Simulation summary

With PBEsol, we obtain for Si: silicon with 2 P added and 3 Si removed, in charge state +1, structure 2925be a relative energy (starting structure = 0) of -0.86 eV.